Simulation summary

Calculations on the reaction in which SiH(NH<sub>2</sub>) inserts into the bond between H<sub>3</sub>Si and PH<sub>2</sub> with MP2 (PySCF) yield a ΔE<sub>r</sub> of -158.19 kJ mol⁻¹.

With ωB97M-V (PySCF, def2-TZVPD, basis: def2-QZVPPD), we obtain for the insertion of SiHCl into H3Si-NH2 a ΔE<sub>r</sub> of -192.29 kJ mol⁻¹.